[LDA (VWN)] hcp Co (space group P63/mmc), (0001) surface, 15.9 Å film: density of states within about 0.2 eV of the Fermi energy = 0.900 states/eV per atom, electron spin polarization in an energy window around EF = -61.65 %, highest spin moment of any atom = 1.699 μ_B
[PBEsol+D3] GeS2 (space group #137): theoretical min. direct gap = 1.168 eV
[PBEsol] Si5GeN8 (space group #166): density = 4.498 g/cm3, mean NN distance = 1.817 Å, unit-cell edge length a = 5.528 Å, cell parameter along the c axis = 13.61 Å, average distance between Ge and its 4 nearest neighbours = 1.952 Å, average distance between Si and its 4 nearest neighbours = 1.845 Å
[PET-OMAD-S (machine-learned potential)] Ta2AsP (space group Imm2), (010) surface, 8.5 Å film: γ_surf = 2.70 J m⁻²